Within r²SCAN+rVV10, In replacing Zn at the 180° (21-30) DW in wurtzite-phase ZnO (IDB* inversion domain boundary, kinks every 2½ unit cells, wall step by motion of these kinks, defect charge +1, 1 defect per 89 Å² of wall) (remark: not checked against measurements) is found to have a domain-wall motion barrier without the defect, for the same wall area of 0.491 eV.